DFT results

When the (100) Nb$_{2}$Ir$_{2}$In surface [P4/mbm, no. 127] (3.8 Å slab) is calculated with PBEsol+DMFT, the highest long-lived on-site d-electron moment in the paramagnetic (PM) phase is 0.191 μB, the instantaneous d-shell moment (maximum over sites) is 1.733 μB and the quasi-particle mass in units of the bare band mass is 1.103. We ran EAM (force field) on the (110) Au$_{3}$Ag$_{2}$ surface [P4/m, no. 83] (18.0 Å slab) and found that its E$_{surf}$ is 1.12 J/m². We ran DFT-LDA on Co$_{6}$BSi$_{2}$ [P$\bar{6}$2m, no. 189] and found that its net spin moment is 0.34 μ_B/atom. When the (11-20) surface of In3AlO6 [P-6m2] (3.4 Å film) is calculated with HSE06 hybrid DFT, the VBM depth below vacuum is 7.56 eV. When germanium-site bismuth in GeSi$_{6}$C [Amm2, no. 38] (1 out of 4) is calculated with HSE12, the N(E) within ~0.4 eV of E$_{F}$ is 0.094 states/eV per atom. We ran HSE06 hybrid DFT on neutral antisite vanadium on the germanium sublattice in V$_{6}$WGe [Pm$\bar{3}$, no. 200] (relative to the pure elements, supercell of 32 atoms) (remark: doubtful: it includes the strain energy of another functional's geometry) and found that its formation energy is 1.71 eV. We ran DFT (PBEsol) on Ti3Au4 [I4/mmm] and found that its unit-cell edge length a is 3.349 Å, its unit-cell parameter c is 20.52 Å, its mass per unit volume is 13.44 g/cm3, its avg. NN distance r$_{NN}$ is 2.738 Å and its average distance from Au to its 10 nearest neighbors is 2.815 Å. When the (11-20) surface of In2Al3P5 [R3m] (4.0 Å film) is calculated with r2SCAN meta-GGA, the VBM depth below vacuum is 6.03 eV. We ran mBEEF on the (010) surface of Cu2SiS2Se [Imm2] (11.0 Å film) and found that its VBM depth below vacuum is 4.82 eV. When TiNb$_{6}$Ga [Amm2, no. 38] is calculated with r2SCAN meta-GGA, the unit-cell edge length a is 3.382 Å, the unit-cell parameter b is 9.069 Å and the unit-cell parameter c is 9.153 Å. When silicon-site tin in tetragonal SiS$_{2}$ (1 out of 16) is calculated with DSH, the theoretical largest E$_{g}$ near the Fermi energy is 4.752 eV and the theoretical energy gap between occupied and unoccupied states is 4.752 eV. We ran r2SCAN+D3(BJ) on Ra$_{2}$GeO$_{4}$ [I4/mmm, no. 139] and found that its m$_{e}$* is 0.34 m0. We ran DFT (PBEsol) on a neutral vacant indium site (site 4 of 4) in In$_{4}$GaAl$_{3}$N$_{8}$ [Cm, no. 8] (32 atoms/cell) (remark: doubtful: the moment doesn't fit the electron count, so bands are partly filled on this k-mesh) and found that its net μ$_{spin}$ per cell is 2.863 μB and its largest atomic spin magnetic moment is 0.562 μB. When neutral antisite germanium on the silver sublattice (site 1 of 2) in Ag$_{2}$GaGeTe$_{4}$ [I$\bar{4}$, no. 82] (relative to the pure elements, supercell of 32 atoms) is calculated with DFT (PBEsol), the formation energy is 1.15 eV. When Bi substituting for Ti in NiCr2TiO6 [R3] (1 in 4) is calculated with r2SCAN+rVV10, the ΔE$_{sub}$ is 7.61 eV. When Zr$_{5}$Ge$_{2}$Sb [Fmmm, no. 69] is calculated with r2SCAN meta-GGA, the unit-cell edge length a is 10.12 Å, the unit-cell parameter b is 10.12 Å and the unit-cell parameter c is 12.88 Å.